{"formula": "C6H13InO3", "sg": "P1", "xc": "DFT-HSE06", "theoretical band gap [eV]": 5.25}
{"formula": "Ba₂BrClH₂", "sg": "P4mm, tetragonal", "xc": "DFT-r2SCAN", "theoretical band gap [eV]": 3.69}